Computed values

Formula & Space group & Case & Functional & Vacuum work function [eV] \\
\hline
BaZnAlSi2 & I-4m2 & (100) surface, 8.9 Å thick film & LDA & 3.6 \\
In3Se & R-3m & (10-10) surface, 6.8 Å thick film & r2SCAN & 4.0 \\
Nb2Cu & I4/mcm & (101) surface, 9.5 Å thick film & HSE06 & 4.0 \\
Zr2PdAl3 & P63/mmc & (10-10) surface, 4.6 Å film & HSEsol+SOC & 3.8 \\